compound & case & method & remark & ΔE$_{TS}$ relative to the clean surface (gas-phase reference for both) [eV] \\
\hline
reaction Ru(EtCp)2* → Ru(EtCp)* + (EtCp)* on Ru(0001) precovered with 1.3 (EtCp) per nm² & A = 1.59 nm² & RPBE//rev-vdW-DF2 & the clean surface's value is doubtful; DFT didn't follow the whole path & 0.05 \\
reaction Mo(CH2CHCH2)Cp(CO)2* → MoCp(CO)2* + CH2CHCH2* on Mo(110) precovered with 1.7 CH2CHCH2 per nm² & A = 1.75 nm² & RPBE//rev-vdW-DF2 & the clean surface's value is doubtful & 0.54 \\